First-principles data

Calculations on trigonal Ni9AuSn2 [#164] with SG4 yield a DOS within ~0.4 eV of E_F of 1.237 states/eV per atom.
Calculations on tetragonal Ba2IrO4 [#139] (+0.8% biaxial strain in the (100) plane) with PET-MAD-S 1.6 (machine-learned potential) yield a ΔE vs. the undeformed cell of 0.868 meV/atom and an avg. in-plane stress (+ = tension) of 1.155 GPa.
Calculations on rhombohedral CdBe3Se2Te2 [#160] with TASK yield a computed direct band gap of 3.083 eV.
Calculations on tetragonal YbNi2Ge2 [#139] (+3% uniaxial strain along [001], other dimensions held) with r2SCAN yield a DOS within ~0.2 eV of E_F of 0.610 states/eV per atom, a ΔE vs. the undeformed cell of 6.886 meV/atom and a uniaxial stress σ (positive in tension) of 4.542 GPa.
Calculations on cubic Rb2SeI6 [#225] with HSE06 yield a Poisson's ratio ν_H in the Hill approximation of 0.288, a polycrystalline longitudinal sound velocity of 1.899 km s⁻¹, a polycrystalline transverse sound velocity of 1.037 km s⁻¹ and an elastic-constant Debye temperature T_D of 98.31 K.
With mBEEF, we obtain for Li2MgTiS4 [I-4] a computed direct band gap of 3.001 eV.
Calculations on monoclinic Sr4CrFeO6 [#12] (+1.6% uniaxial strain along [001]) with PBEsol yield a total magnetic moment per atom of 0.1 μB/atom.
Calculations on Ti2Pt3S3Se7 [P3m1] (at 2 GPa) with rev-vdW-DF2 yield an average volume per atom of 20 Å^3/atom.
Calculations on orthorhombic Pb2GeS3 [#38] with SevenNet-0 (machine-learned potential) yield a heat of formation of -0.4 eV/atom.
Calculations on Nb3ZrBi2P2 [P3m1] with HSE06 yield a computed electronic band gap of 0.0 eV.
With r2SCAN, we obtain for monoclinic Sr2TiNbO6 [#12] (remark: doubtful: it includes the strain energy of another functional's geometry) a heat of formation of -3.3 eV/atom.
With r2SCAN, we obtain for cubic Laves phase lanthanum dialuminide a Poisson's ratio ν_H in the Hill approximation of 0.217, a polycrystalline longitudinal sound velocity of 5.345 km s⁻¹, a polycrystalline transverse sound velocity of 3.214 km s⁻¹ and an elastic-constant Debye temperature T_D of 375.4 K. Experimentally, it has a Debye temperature of 331 K (calorimetric).